1. H/Si(111) (H-capped everywhere but the reacting site), band of the Si-H stretch of SiH bonded to three Si (one mode per cell) at the reacting site after the step GeH4(g) → GeH3* + H* (at two neighbouring top atoms (bare Si and bare Si)), simulation cell of 1.2 nm²: rev-vdW-DF2 (remark: the product may have lower forms) harmonic wavenumber 2071 1/cm